{"compound": "the second transition state in the aqueous cleavage of the Si-N bond of Si(OH)3-N(SiH3)2 (a cluster model of silicon nitride) by H3PO4 with H3O⁺", "system": "3 further explicit waters, etchant at 1 mol/L, its parts already together, associative path; at this point: Si-N breaks", "method": "ωB97M-V/SMD//B3LYP-D4", "Si-N Wiberg bond order (bond to the leaving group)": 0.18, "intrinsic atomic orbital charge on the central Si [e]": 1.90, "intrinsic atomic orbital charge on the leaving N [e]": -1.14}
{"compound": "intermediate in the aqueous cleavage of the Si-N bond of Si(NHSiH3)3-NH2 (a cluster model of silicon nitride) by H2O2 (keeping its O-O bond)", "system": "3 further explicit waters, etchant at 1 mol/L, associative path; at this point: adduct", "method": "ωB97M-V/SMD//B3LYP-D4", "Si-N Wiberg bond order (bond to the leaving group)": 0.43, "intrinsic atomic orbital charge on the central Si [e]": 1.69, "intrinsic atomic orbital charge on the leaving N [e]": -0.77, "Si-O Wiberg bond order (new bond)": 0.49}